Within r2SCAN with HSE06 band edges, a B vacancy in Ba3Si2B6O16 (space group P-1) (site multiplicity 2, Wyckoff letter i, coordinates 0.48, 0.09, 0.25) (remark: further charges may be stable) is found to have a (−2/−3) CTL above the VBM of 2.88 eV and a (−2/−3) CTL below the CBM of 4.50 eV. Within HSE06, H in an interstitial position in beta-InSe is found to have a (+1/−1) CTL above the VBM of 0.93 eV and a (+1/−1) CTL below the CBM of 0.28 eV. Within HSE06, B on Si's site next to interstitial F in α-quartz SiO2 (space group P3221) (remark: B_Si–F_i(-2) is lower with its parts further apart; B_Si–F_i can rearrange into a lower defect) is found to have a (−1/−2) CTL above the VBM of 4.17 eV and a (−1/−2) CTL below the CBM of 3.62 eV. A substitutional Nb impurity at the Zr site in ZrCa3Si2O9 (space group P21/c) was studied in HSE06, where its (+1/0) CTL above the VBM equals 3.79 eV, its (+1/0) CTL below the CBM equals 2.55 eV, its (0/−1) CTL above the VBM equals 5.13 eV, its (0/−1) CTL below the CBM equals 1.21 eV, its (−1/−2) CTL above the VBM equals 6.18 eV and its (−1/−2) CTL below the CBM equals 0.15 eV. A substitutional Eu impurity at the La site in ZnLa2BaO5 (space group I4/mcm) was studied in HSE06, where its (0/−1) CTL above the VBM equals 2.93 eV and its (0/−1) CTL below the CBM equals 1.72 eV. Within HSE06, H in an interstitial position in GaCsSe3 (space group P21/c) is found to have a (+1/−1) CTL above the VBM of 1.00 eV and a (+1/−1) CTL below the CBM of 1.73 eV. Within HSE06, an O-on-N antisite in baddeleyite-type NbON (space group P21/c) is found to have a (+1/0) CTL above the VBM of 2.74 eV and a (+1/0) CTL below the CBM of 0.02 eV. The complex formed by a substitutional Zn impurity at the Ga site and a Ga vacancy in GaAs was studied in HSE06 (remark: Zn_Ga–v_Ga(0) can rearrange into a lower defect; the host may rearrange around Zn_Ga–v_Ga(0); the host may rearrange around Zn_Ga–v_Ga(-1); Zn_Ga–v_Ga can rearrange into a lower defect), where its (0/−1) CTL above the VBM equals 0.31 eV and its (0/−1) CTL below the CBM equals 1.04 eV. Within r2SCAN, the complex formed by a substitutional Ba impurity at the Hf site and a substitutional Zr impurity at the Hf site in m-HfO2 (remark: the host may rearrange around Ba_Hf–Zr_Hf(0)) is found to have a (0/−2) CTL above the VBM of 0.79 eV. A substitutional F impurity at the O site in WLu2O6 (space group P212121) (at (0.09, 0.84, 0.03), Wyckoff 4a) was studied in HSE06, where its (+1/0) CTL above the VBM equals 3.91 eV and its (+1/0) CTL below the CBM equals 1.06 eV. Within HSE06, a substitutional Mg impurity at the Na site in Sc2NdNa3Te6 (space group C2/m) (at (0, 0, 0), Wyckoff 2a) (remark: 4f levels left out) is found to have a (+1/0) CTL above the VBM of 1.49 eV and a (+1/0) CTL below the CBM of 0.03 eV. A substitutional Al impurity at the Hf site in ZrHfO4 (space group Pc) (modeled as an ordered alloy) was studied in HSE06 (remark: the host may rearrange around Al_Hf(+1)), where its (+1/0) CTL above the VBM equals 0.50 eV and its (+1/0) CTL below the CBM equals 5.08 eV. A substitutional Pb impurity at the Bi site in Bi2S6O21 (space group P-1) (site multiplicity 2, Wyckoff letter i, coordinates 0.08, 0.09, 0.26) was studied in DD-RSH-CAM (remark: further charges may be stable), where its (+1/0) CTL above the VBM equals 2.18 eV, its (+1/0) CTL below the CBM equals 6.22 eV, its (0/−1) CTL above the VBM equals 2.21 eV and its (0/−1) CTL below the CBM equals 6.19 eV. Within HSE06, an As vacancy in AgAsTeO6 (space group P-31c) (remark: further charges may be stable) is found to have a (0/−1) CTL above the VBM of 1.01 eV, a (0/−1) CTL below the CBM of 1.09 eV, a (−1/−2) CTL above the VBM of 1.51 eV and a (−1/−2) CTL below the CBM of 0.60 eV. Within HSE06, a substitutional As impurity at the O site in cubic Sc2O3 (remark: further charges may be stable) is found to have a (+3/+1) CTL above the VBM of 2.69 eV, a (+3/+1) CTL below the CBM of 3.02 eV, a (+1/−1) CTL above the VBM of 3.63 eV and a (+1/−1) CTL below the CBM of 2.09 eV. Within HSE06, Zn vacancy in Mg3ZnO4 (space group Cm) is found to have a (−1/−2) CTL above the VBM of 2.09 eV and a (−1/−2) CTL below the CBM of 2.23 eV. Within HSE06, a Cu vacancy in CuBSeS (space group Cc) is found to have a (0/−1) CTL above the VBM of 0.07 eV and a (0/−1) CTL below the CBM of 2.31 eV. A substitutional S impurity at the As site in BiIr2Ti2As (space group Pm) (Wyckoff site 1b, x = 0.12, y = 0.5, z = 0.88) was studied in r2SCAN with HSE06 band edges (remark: further charges may be stable), where its (+1/0) CTL above the VBM equals 1.24 eV and its (+1/0) CTL below the CBM equals 0.01 eV. Within HSE06, a Se interstitial in Be2ZnSe3 (space group Cc) (remark: further charges may be stable) is found to have a (+2/0) CTL above the VBM of 0.39 eV, a (+2/0) CTL below the CBM of 3.14 eV, a (0/−2) CTL above the VBM of 2.73 eV and a (0/−2) CTL below the CBM of 0.80 eV. A substitutional Li impurity at the Ca site in NaCa2Si3O9H (space group P-1) (site multiplicity 2, Wyckoff letter i, coordinates 0.36, 0.42, 0.15) was studied in r2SCAN with HSE06 band edges (remark: further charges may be stable), where its (0/−1) CTL above the VBM equals 2.14 eV and its (0/−1) CTL below the CBM equals 4.62 eV. Within DD-RSH-CAM, a Th interstitial in ThNBr (space group P4/nmm) is found to have a (0/−1) CTL above the VBM of 3.37 eV, a (0/−1) CTL below the CBM of 0.78 eV, a (−1/−2) CTL above the VBM of 3.75 eV and a (−1/−2) CTL below the CBM of 0.41 eV. A substitutional Be impurity at the B site in triclinic Mg2B2O5 (site multiplicity 2, Wyckoff letter i, coordinates 0.16, 0.12, 0.83) was studied in r2SCAN with HSE06 band edges (remark: further charges may be stable), where its (0/−1) CTL above the VBM equals 2.24 eV and its (0/−1) CTL below the CBM equals 4.94 eV. C on Si's site next to P on Ge's site in zinc-blende SiGe (space group F-43m) (an ordered alloy) was studied in r2SCAN (remark: C_Si–P_Ge(0) can rearrange into a lower defect; C_Si–P_Ge(-1) can rearrange into a lower defect), where its (0/−1) CTL above the VBM equals 0.72 eV. An O vacancy in Al2Y4O9 (space group P21/c) (site multiplicity 4, Wyckoff letter e, coordinates 0.08 0.51 0.39) was studied in DD-RSH-CAM (remark: further charges may be stable), where its (+2/+1) CTL above the VBM equals 4.71 eV, its (+2/+1) CTL below the CBM equals 2.99 eV, its (+1/0) CTL above the VBM equals 5.72 eV and its (+1/0) CTL below the CBM equals 1.98 eV.